{"compound": "Sn_6 cluster on monolayer WS₂", "system": "unreacted adsorbed state", "method": "rev-vdW-DF2", "remark": "the same calculation in r2SCAN+rVV10 missed its lab check; the flat form isn't level", "ΔE(upright or heaped − flat-lying) [eV]": -0.92}